DFT results

Within ωB97M-V/SMD//B3LYP-D4 with no outer waters, the formation of [Ge(C$_{2}$H$_{4}$NO$_{2}$)(OH)$_{3}$(H$_{2}$O)] from [Ge(OH)$_{4}$] and C$_{2}$H$_{5}$NO$_{2}$ in aqueous solution (ligand, in any protonation state: glycinate) (remark: not checked against measurements, and ωB97M-V/SMD's mean absolute error on binding constants is 8.1 log units) is found to have a log_10 K (25 °C) of -2.1 and a ΔG° of reaction at 25 °C of 11.8 kJ mol⁻¹.
B on C's site next to interstitial H in C in Fd-3m (charge 0, C1 but nearly Cs symmetry, local vibrational mode: the 3rd highest of 3) was studied in PBEsol at r²SCAN's lattice, where its harmonic vibrational wavenumber equals 1365 1/cm.